strained cells' stresses (r2SCAN+rVV10) gives orthorhombic GaInK2Sn4 (P212121) a longitudinal elastic modulus (AMSET input) of 76 GPa.